First-principles data

cubic CuO₄Zn₃ in P4̄3m / r2SCAN / spin polarisation of the electronic states near the Fermi level -99.70 % / largest local spin magnetic moment μ_spin 0.584 μ_B